Calculated properties

atomic Br (one atom) on free-standing graphene with a single-ring hexavacancy lined by 6 O atoms in place of its rim carbons by HSE06-D3(BJ) on r2SCAN+rVV10 geometries (remark: r2SCAN+rVV10 missed the one such barrier measured; partly strain, at r2SCAN+rVV10's lattice constant) -> TS energy for crossing the sheet (free-atom reference) 0.44 eV, energy relative to ½ Br2 (at the transition state for passing through) 1.59 eV
Ru adatom on freestanding pristine 1H-MoS$_2$ monolayer, biaxially stretched by 6% by HSE06+rVV10 on r2SCAN+rVV10 geometries (remark: the same calculation in r2SCAN+rVV10 missed its lab check; may not be converged) -> E$_{TS}$ − E$_{free}$ atom for penetration through the sheet -2.91 eV
lone Ta atom on a substrate-free pristine 1H-WSe$_2$ single layer by r2SCAN+rVV10 (remark: this method missed its lab check; the highest hop lies on one face, not in the crossing) -> E$_{TS}$ − E$_{free}$ atom for penetration through the sheet -1.58 eV, relative energy of the pass-through transition state (zero: Ta atom in its bulk) 6.73 eV
W single atom on free-standing 1H-phase MoS$_2$ monolayer with one Re dopant occupying one Mo site by HSE06+rVV10 on r2SCAN+rVV10 geometries (remark: the same calculation in r2SCAN+rVV10 missed its lab check) -> E$_{TS}$ − E$_{free}$ atom for penetration through the sheet -2.23 eV, relative energy of the pass-through transition state (zero: adatom on pristine sheet) -0.39 eV
Li single atom on defective free-standing 1H-MoSe$_2$ monolayer with a seven-atom vacancy (1 Mo + its 6 Se neighbours) by RPBE on r2SCAN+rVV10 geometries (remark: the same calculation in r2SCAN+rVV10 missed its lab check; the top is a crossing of two electronic states; the empty opening is metastable) -> E$_{TS}$ − E$_{free}$ atom for penetration through the sheet -3.01 eV, relative energy of the pass-through transition state (zero: adatom on pristine sheet) -1.92 eV
In single atom on pristine 1T-phase SnS$_2$ monolayer, free-standing by HSE06+rVV10 on r2SCAN+rVV10 geometries (remark: the same calculation in r2SCAN+rVV10 missed its lab check; may not be converged) -> E$_{TS}$ − E$_{free}$ atom for penetration through the sheet 1.42 eV
Nb single atom on pristine 1T-phase TiS$_2$ monolayer, free-standing by r2SCAN+rVV10 (remark: this method missed its lab check) -> E$_{TS}$ − E$_{free}$ atom for penetration through the sheet -4.40 eV, relative energy of the pass-through transition state (zero: Nb atom in its bulk) 2.36 eV
W adatom on freestanding pristine 1H-WSe$_2$ monolayer, biaxially stretched by 4% by RPBE on r2SCAN+rVV10 geometries (remark: the same calculation in r2SCAN+rVV10 missed its lab check; the top is a crossing of two electronic states) -> E$_{TS}$ − E$_{free}$ atom for penetration through the sheet -0.58 eV
one Ni atom on free-standing monolayer 1H-WSe2 with O in place of one Se of the upper face by rev-vdW-DF2 on r2SCAN+rVV10 geometries (remark: the same calculation in r2SCAN+rVV10 missed its lab check) -> E$_{TS}$ − E$_{free}$ atom for penetration through the sheet -0.42 eV, relative energy of the pass-through transition state (zero: adatom on pristine sheet) 2.36 eV
Y adatom on a free-standing 1T-HfSe$_2$ monolayer containing a single top-layer Se vacancy by r2SCAN+rVV10 (remark: this method missed its lab check; may not be converged) -> E$_{TS}$ − E$_{free}$ atom for penetration through the sheet -2.03 eV, relative energy of the pass-through transition state (zero: Y atom in its bulk) 2.31 eV, relative energy of the pass-through transition state (zero: adatom on pristine sheet) 2.16 eV
lone Ag adatom on suspended monolayer graphene with a Stone-Wales defect by rev-vdW-DF2 on r2SCAN+rVV10 geometries (remark: the same calculation in r2SCAN+rVV10 missed its lab check; the atom heals the defect) -> E$_{TS}$ − E$_{free}$ atom for penetration through the sheet 5.24 eV, relative energy of the pass-through transition state (zero: adatom on pristine sheet) 5.41 eV
Li adatom on a free-standing 1T-HfSe$_2$ monolayer containing a single top-layer Se vacancy by HSE06+rVV10 on r2SCAN+rVV10 geometries (remark: the same calculation in r2SCAN+rVV10 missed its lab check; may not be converged) -> E$_{TS}$ − E$_{free}$ atom for penetration through the sheet -0.70 eV, relative energy of the pass-through transition state (zero: adatom on pristine sheet) 1.93 eV
one Ru atom on unsupported 1T-PtSe$_2$ monolayer with one missing Pt atom by RPBE on r2SCAN+rVV10 geometries (remark: the same calculation in r2SCAN+rVV10 missed its lab check) -> E$_{TS}$ − E$_{free}$ atom for penetration through the sheet -2.05 eV, relative energy of the pass-through transition state (zero: adatom on pristine sheet) 0.54 eV
Ca single atom on pristine 1T-phase HfS$_2$ monolayer, free-standing by rev-vdW-DF2 on r2SCAN+rVV10 geometries (remark: the same calculation in r2SCAN+rVV10 missed its lab check; may not be converged) -> E$_{TS}$ − E$_{free}$ atom for penetration through the sheet 1.40 eV
one Na atom on free-standing monolayer 1H-MoTe2 with O in place of one Te of the upper face by RPBE on r2SCAN+rVV10 geometries (remark: the same calculation in r2SCAN+rVV10 missed its lab check; a lower path may be missing) -> E$_{TS}$ − E$_{free}$ atom for penetration through the sheet 2.94 eV, relative energy of the pass-through transition state (zero: adatom on pristine sheet) 3.47 eV
one Ir atom on suspended single-layer 1T-PtSe$_2$ with a closest-spaced pair of V_Se, one per face by RPBE on r2SCAN+rVV10 geometries (remark: the same calculation in r2SCAN+rVV10 missed its lab check) -> E$_{TS}$ − E$_{free}$ atom for penetration through the sheet -3.53 eV, relative energy of the pass-through transition state (zero: adatom on pristine sheet) -0.37 eV
one Fe atom on free-standing pristine monolayer 1H-WSe2 by HSE06+rVV10 on r2SCAN+rVV10 geometries (remark: the same calculation in r2SCAN+rVV10 missed its lab check; the saddle is unconfirmed) -> E$_{TS}$ − E$_{free}$ atom for penetration through the sheet 0.09 eV
single W atom on free-standing graphene with a six-atom vacancy (one ring removed) whose 6 edge atoms are each terminated by one F by rev-vdW-DF2 on r2SCAN+rVV10 geometries (remark: the same calculation in r2SCAN+rVV10 missed its lab check; the highest hop lies on one face, not in the crossing) -> E$_{TS}$ − E$_{free}$ atom for penetration through the sheet -0.51 eV, relative energy of the pass-through transition state (zero: adatom on pristine sheet) 0.16 eV
one Ta adatom on free-standing monolayer h-BN with a tetravacancy (one N and its three neighbours removed) whose 6 rim atoms each hold one H by HSE06+rVV10 on r2SCAN+rVV10 geometries (remark: the same calculation in r2SCAN+rVV10 missed its lab check) -> E$_{TS}$ − E$_{free}$ atom for penetration through the sheet -0.04 eV, relative energy of the pass-through transition state (zero: adatom on pristine sheet) 0.64 eV
one Ru atom on a free-standing h-BN sheet, one layer thick, with a 21.8° grain boundary built from 5-7 dislocation cores with N-N bonds by r2SCAN+rVV10 (remark: this method missed its lab check; the highest hop lies on one face, not in the crossing) -> E$_{TS}$ − E$_{free}$ atom for penetration through the sheet 0.15 eV, relative energy of the pass-through transition state (zero: Ru atom in its bulk) 6.82 eV, relative energy of the pass-through transition state (zero: adatom on pristine sheet) 1.04 eV
one Mn atom on suspended single-layer 1T-SnS$_2$ with a closest-spaced pair of V_S, one per face by RPBE on r2SCAN+rVV10 geometries (remark: the same calculation in r2SCAN+rVV10 missed its lab check) -> E$_{TS}$ − E$_{free}$ atom for penetration through the sheet -1.65 eV, relative energy of the pass-through transition state (zero: adatom on pristine sheet) 1.18 eV
Ga adatom on a free-standing 1T-ZrS$_2$ monolayer containing a single top-layer S vacancy by HSE06+rVV10 on r2SCAN+rVV10 geometries (remark: the same calculation in r2SCAN+rVV10 missed its lab check) -> E$_{TS}$ − E$_{free}$ atom for penetration through the sheet -0.19 eV, relative energy of the pass-through transition state (zero: adatom on pristine sheet) 2.24 eV
one Mo atom on free-standing monolayer 1H-MoS2 with Nb in place of one Mo by r2SCAN+rVV10 (remark: this method missed its lab check) -> E$_{TS}$ − E$_{free}$ atom for penetration through the sheet 0.26 eV, relative energy of the pass-through transition state (zero: Mo atom in its bulk) 6.25 eV, relative energy of the pass-through transition state (zero: adatom on pristine sheet) 1.44 eV
one nickel atom on an unsupported 1H-MoS$_2$ monolayer with a pair of sulfur vacancies stacked directly above one another in the two faces by HSE06+rVV10 on r2SCAN+rVV10 geometries (remark: the same calculation in r2SCAN+rVV10 missed its lab check; the top is a crossing of two electronic states) -> E$_{TS}$ − E$_{free}$ atom for penetration through the sheet -0.89 eV, relative energy of the pass-through transition state (zero: adatom on pristine sheet) 1.42 eV
lone Zr atom on a substrate-free pristine 1H-MoS$_2$ single layer by r2SCAN+rVV10 (remark: this method missed its lab check) -> E$_{TS}$ − E$_{free}$ atom for penetration through the sheet -0.33 eV, relative energy of the pass-through transition state (zero: Zr atom in its bulk) 5.63 eV
single Zr atom on free-standing graphene with a six-atom vacancy (one ring removed) whose 6 edge atoms are each terminated by one H by rev-vdW-DF2 on r2SCAN+rVV10 geometries (remark: the same calculation in r2SCAN+rVV10 missed its lab check) -> E$_{TS}$ − E$_{free}$ atom for penetration through the sheet -1.74 eV, relative energy of the pass-through transition state (zero: adatom on pristine sheet) 0.41 eV
Pd single atom on pristine 1T-phase HfSe$_2$ monolayer, free-standing by rev-vdW-DF2 on r2SCAN+rVV10 geometries (remark: the same calculation in r2SCAN+rVV10 missed its lab check; may not be converged) -> E$_{TS}$ − E$_{free}$ atom for penetration through the sheet -1.63 eV
Mg single atom + V_S(top) in free-standing 1H-NbS$_2$ monolayer by RPBE on rev-vdW-DF2 geometries (remark: the same calculation in r2SCAN+rVV10 missed its lab check) -> E$_{TS}$ − E$_{free}$ atom for penetration through the sheet 0.28 eV, relative energy of the pass-through transition state (zero: adatom on pristine sheet) 2.71 eV
one calcium atom on an unsupported 1H-NbS$_2$ monolayer with a pair of sulfur vacancies stacked directly above one another in the two faces by r2SCAN+rVV10 on rev-vdW-DF2 geometries (remark: this method missed its lab check; noisy, as this method makes the sheet falsely magnetic) -> E$_{TS}$ − E$_{free}$ atom for penetration through the sheet -2.17 eV, relative energy of the pass-through transition state (zero: adatom on pristine sheet) 3.16 eV
single Br atom on a pristine freestanding h-BN monolayer by r2SCAN+rVV10 (remark: r2SCAN+rVV10 missed the one such barrier measured; bonds of the sheet break open) -> TS energy for crossing the sheet (free-atom reference) 10.07 eV, energy relative to ½ Br2 (at the transition state for passing through) 11.22 eV
Li single atom + V_Se(top) in free-standing 1H-WSe$_2$ monolayer by r2SCAN+rVV10 (remark: this method missed its lab check; the path crosses beside the opening) -> E$_{TS}$ − E$_{free}$ atom for penetration through the sheet 1.48 eV, relative energy of the pass-through transition state (zero: Li atom in its bulk) 3.10 eV, relative energy of the pass-through transition state (zero: adatom on pristine sheet) 2.68 eV
one nickel atom on an unsupported 1H-MoSe$_2$ monolayer with a pair of selenium vacancies stacked directly above one another in the two faces by HSE06+rVV10 on r2SCAN+rVV10 geometries (remark: the same calculation in r2SCAN+rVV10 missed its lab check; the top is a crossing of two electronic states) -> E$_{TS}$ − E$_{free}$ atom for penetration through the sheet -1.62 eV, relative energy of the pass-through transition state (zero: adatom on pristine sheet) 0.35 eV